Calculated properties

## Si(OSiH₃)₂(OH)–CH₃ + HF·H₃O⁺ (aqueous Si–C cleavage, low-k OSG cluster model), associative reaction path, 1 M etchant as a preformed complex, 3 added explicit waters
ωB97M-V/C-PCM//B3LYP-D4 results
remark: this method missed its lab check; the change with temperature is unreliable
per-bond log10 TST rate (rate in s⁻¹) for 1 M preassociated etchant at T = 80 °C: -13.1

## H₃PO₄-mediated Si–O bond scission in the SiO₂ model cluster SiF₃-OSi(OH)₃ in water, 1 extra explicit H2O, 1 M etchant, associative mechanism
r2SCAN-D4/SMD//B3LYP-D4 results
remark: this method missed its lab check; the change with temperature is unreliable
per-bond log10 TST rate (rate in s⁻¹) for 1 M etchant at T = 80 °C: 5.1
per-bond log10 TST rate (rate in s⁻¹) for 1 M etchant at T = 160 °C: 4.6